First-principles data

When a neutral Cu vacancy in CuZn2Al in I4/mmm (36-atom cell) is calculated with r2SCAN meta-GGA, the mean outward shift of the defect site's first shell of neighbours is -0.020 Å and the largest shift of a host atom is 0.072 Å. We ran r2SCAN meta-GGA on a neutral Ga vacancy (site 2 of 2) in NaAgGa2S4 in I-4 (32-atom cell) and found that its mean outward shift of the defect site's first shell of neighbours is -0.102 Å and its largest shift of a host atom is 0.441 Å.